Calculated properties

Crystal	Case	Functional	Shortest bond from adsorbate I to surface Rh [Å]
I* on Rh(111) with 6.0 pre-adsorbed I* per nm²	slab area 1.01 × 10⁻¹⁴ cm² per cell	rev-vdW-DF2	2.63